Simulation summary

formula & symmetry & theory & result \\
\hline
cuspidine-type La₄Ga₂O₉ & - & r2SCAN meta-GGA & number of electrons in occupied 5d states per La atom 1.1; normalized first moment of the occupied La 5d projected density of states about the VBM -1.70 eV; number of electrons in occupied 4f states per La atom 0.2; normalized first moment of the occupied La 4f projected density of states about the VBM -0.78 eV; number of electrons in occupied 4s states per Ga atom 0.5; normalized first moment of the occupied Ga 4s projected density of states about the VBM -4.76 eV \\
C₄H₅N₃I₂ & P1̄, #2 & r2SCAN+rVV10 & number of electrons in occupied 5p states per I atom 4.8; normalized first moment of the occupied I 5p projected density of states about the VBM -1.74 eV \\
CsTlNiBr₆ & P312, #149 & r2SCAN+U+rVV10 & number of electrons in occupied 5p states per Cs atom 6.0; normalized first moment of the occupied Cs 5p projected density of states about the VBM -6.79 eV; number of electrons in occupied 6s states per Tl atom 1.1; normalized first moment of the occupied Tl 6s projected density of states about the VBM -5.64 eV; number of electrons in occupied 6p states per Tl atom 1.4; number of electrons in occupied 3d states per Ni atom 8.3 \\
CsGaNpBr₆ & P312, #149 & r2SCAN+U & number of electrons in occupied 5p states per Cs atom 6.0; normalized first moment of the occupied Cs 5p projected density of states about the VBM -7.50 eV; number of electrons in occupied 4s states per Ga atom 1.9; normalized first moment of the occupied Ga 4s projected density of states about the VBM -2.65 eV; number of electrons in occupied 4p states per Ga atom 0.9; number of electrons in occupied 6d states per Np atom 2.2 \\
ZnGeN2 & I-42d & r2SCAN meta-GGA & number of electrons in occupied 3d states per Zn atom 10; normalized first moment of the occupied Zn 3d projected density of states about the VBM -5.31 eV; number of electrons in occupied 4s states per Ge atom 0.9; normalized first moment of the occupied Ge 4s projected density of states about the VBM -10.40 eV; number of electrons in occupied 4p states per Ge atom 1.2; normalized first moment of the occupied Ge 4p projected density of states about the VBM -4.60 eV \\
Nb₃Mo₅ & Imm2, #44 & r2SCAN meta-GGA & number of electrons in occupied 4d states per Nb atom 4.2; centre of gravity of the occupied Nb 4d states with respect to the Fermi energy -2.24 eV; number of electrons in occupied 4d states per Mo atom 5.2; centre of gravity of the occupied Mo 4d states with respect to the Fermi energy -2.34 eV \\
HfNbCAs & P6̄m2, #187 & r2SCAN meta-GGA & number of electrons in occupied 5d states per Hf atom 3.0; number of electrons in occupied 4d states per Nb atom 4.1; centre of gravity of the occupied Nb 4d states with respect to the Fermi energy -3.29 eV; number of electrons in occupied 2p states per C atom 3.3; centre of gravity of the occupied C 2p states with respect to the Fermi energy -3.95 eV; number of electrons in occupied 4s states per As atom 1.5 \\
HgSe & Pm3̄n, #223 & r2SCAN+rVV10 & number of electrons in occupied 5d states per Hg atom 10; centre of gravity of the occupied Hg 5d states with respect to the Fermi energy -6.57 eV; number of electrons in occupied 4p states per Se atom 4.9; centre of gravity of the occupied Se 4p states with respect to the Fermi energy -2.43 eV \\
La₁₂Cr₅C₁₅ & P6̄2m, #189 & r2SCAN meta-GGA & number of electrons in occupied 5d states per La atom 1.9; centre of gravity of the occupied La 5d states with respect to the Fermi energy -2.71 eV; number of electrons in occupied 4f states per La atom 0.2; centre of gravity of the occupied La 4f states with respect to the Fermi energy -1.99 eV; number of electrons in occupied 3d states per Cr atom 5.0; centre of gravity of the occupied Cr 3d states with respect to the Fermi energy -2.06 eV \\
Ti4CoN2 & Cmcm & r2SCAN meta-GGA & number of electrons in occupied 3d states per Ti atom 2.7; centre of gravity of the occupied Ti 3d states with respect to the Fermi energy -2.49 eV; number of electrons in occupied 3d states per Co atom 7.8; centre of gravity of the occupied Co 3d states with respect to the Fermi energy -2.30 eV; number of electrons in occupied 2p states per N atom 4.2; centre of gravity of the occupied N 2p states with respect to the Fermi energy -5.21 eV \\
CePd₂In₄ & Pnma, #62 & r2SCAN meta-GGA & number of electrons in occupied 5d states per Ce atom 2.3; centre of gravity of the occupied Ce 5d states with respect to the Fermi energy -2.32 eV; number of electrons in occupied 4f states per Ce atom 1.2; centre of gravity of the occupied Ce 4f states with respect to the Fermi energy -0.43 eV; number of electrons in occupied 4d states per Pd atom 9.3; centre of gravity of the occupied Pd 4d states with respect to the Fermi energy -3.24 eV \\
AcCrMoO₆ & P312, #149 & r2SCAN+U & number of electrons in occupied 3d states per Cr atom 4.1; normalized first moment of the occupied Cr 3d projected density of states about the VBM -2.25 eV; number of electrons in occupied 6d states per Ac atom 0.9; normalized first moment of the occupied Ac 6d projected density of states about the VBM -4.09 eV; number of electrons in occupied 5f states per Ac atom 0.4; normalized first moment of the occupied Ac 5f projected density of states about the VBM -3.36 eV \\